Calculated properties

At the r2SCAN meta-GGA level, tetragonal Al₈Co₄Hf (space group I4/mmm) shows a free-carrier plasma energy without interband screening of 3.32 eV, a lowest of the three principal unscreened plasma energies of 3.09 eV, a lowest volume plasmon energy Ep of 18.78 eV, a plasmonic FOM (−Re ε/Im ε) at 633 nm of 0.02, a solar absorptance at zero transmittance of 43 % and a visible light transmittance of a 10 nm film of 36 %.
According to r2SCAN meta-GGA, orthorhombic Cu₆GeIn (space group Pmm2) has a free-carrier plasma energy without interband screening of 7.25 eV, a lowest of the three principal unscreened plasma energies of 6.79 eV, a lowest volume plasmon energy Ep of 14.14 eV, a plasmonic FOM (−Re ε/Im ε) at 633 nm of 0.70, a solar absorptance at zero transmittance of 27 % and a visible light transmittance of a 10 nm film of 32 %.
At the r2SCAN meta-GGA level, orthorhombic Ag₄In₃Sn (space group Pmm2) shows a free-carrier plasma energy without interband screening of 6.53 eV, a lowest of the three principal unscreened plasma energies of 5.41 eV, a lowest volume plasmon energy Ep of 10.69 eV, a plasmonic FOM (−Re ε/Im ε) at 633 nm of 1.1, a solar absorptance at zero transmittance of 19 % and a visible light transmittance of a 10 nm film of 17 %.
According to r2SCAN+rVV10, orthorhombic Bi₂Mg₆Rh (space group Immm) has a free-carrier plasma energy without interband screening of 3.10 eV, a lowest of the three principal unscreened plasma energies of 2.78 eV, a lowest volume plasmon energy Ep of 12.37 eV, a solar absorptance at zero transmittance of 53 %, a visible light transmittance of a 10 nm film of 26 % and a hyperbolic window width of 0.00 eV.